Computed values

Q: What does r2SCAN+rVV10 give for C2/m CuAl(11-2) on I4/m Ti4O5(100)?
A: The separation work is 2.39 J m-2, the shortest distance across the interface is 2.13 Å and the junction contact potential is 1.60 eV.

Task: estimate the r2SCAN+rVV10 result for MgB2(10-10) grown on LiC(101) (remark: this method failed a lab check: work of separation).
Answer: separation work 2.03 J m-2

Q: What does r2SCAN+rVV10 give for CuInSe2(103) grown on LiNbO2(0001)?
A: The separation work is 0.78 J m-2, the shortest distance across the interface is 2.60 Å and the interfacial dipole energy is 3.52 eV.

Task: estimate the r2SCAN+rVV10 result for I4/mmm ZrAl3(001) on Fd-3m Co3O4(100) (remark: this method failed a lab check: work of separation).
Answer: separation work 4.36 J m-2

Task: estimate the r2SCAN+rVV10 result for LaSn3(111) grown on CeO2(111) (remark: this method failed a lab check: work of separation).
Answer: separation work 1.17 J m-2

Q: What does r2SCAN+rVV10 give for Fd-3m LaMg2(100) on P4/mmm SrNb4O6(001)?
A: The separation work is 2.07 J m-2, the shortest distance across the interface is 2.51 Å and the junction contact potential is -0.18 eV.

Q: What does r2SCAN+rVV10 give for AlSb(100) grown on CuPN2(101)?
A: The separation work is 2.17 J m-2, the shortest distance across the interface is 1.86 Å and the interfacial dipole energy is -0.11 eV.

Task: estimate the r2SCAN+rVV10 result for bilayer Sr2CuO2Br2.
Answer: interfacial work of separation 0.309 J m-2, shear-mode force constant per unit area 36.0 GPa/nm and interlayer gap measured between outermost atom centers 2.538 Å

Q: What does r2SCAN+rVV10 give for LaBi(100) grown on Rb2TeCl6(100) (remark: this method failed a lab check: work of separation)?
A: The separation work is 0.24 J m-2.

Q: What does r2SCAN+rVV10 give for I4/mmm Ca4Bi2O(001) on P42/mnm SnO2(100)?
A: The separation work is 1.42 J m-2, the shortest distance across the interface is 2.15 Å and the interfacial dipole energy is -2.30 eV.

Q: What does r2SCAN+rVV10 give for Ti2O3(01-12) grown on AlN(11-20) (remark: this method failed a lab check: work of separation)?
A: The separation work is 3.04 J m-2.

Task: estimate the r2SCAN+rVV10 result for Ti2GaN(0001) grown on PrH2(111).
Answer: separation work 2.54 J m-2, shortest distance across the interface 1.96 Å and junction contact potential 1.97 eV

Q: What does r2SCAN+rVV10 give for SrMg2Bi2(10-11) grown on Zr3GeO8(103)?
A: The separation work is 1.78 J m-2, the shortest distance across the interface is 1.95 Å and the interfacial dipole energy is -1.18 eV.

Task: estimate the r2SCAN+rVV10 result for Li3NbO4(110) grown on InGaP2(100) [zincblende (110)].
Answer: separation work 0.62 J m-2, shortest distance across the interface 2.22 Å and interfacial dipole energy -0.88 eV

Q: What does r2SCAN+rVV10 give for BaNbO3(100) grown on Rh(100)?
A: The separation work is 3.00 J m-2, the shortest distance across the interface is 2.22 Å and the junction contact potential is -2.74 eV.

Task: estimate the r2SCAN+rVV10 result for NiAs(10-10) grown on Ho(0001).
Answer: separation work 3.47 J m-2, shortest distance across the interface 2.67 Å and junction contact potential 1.73 eV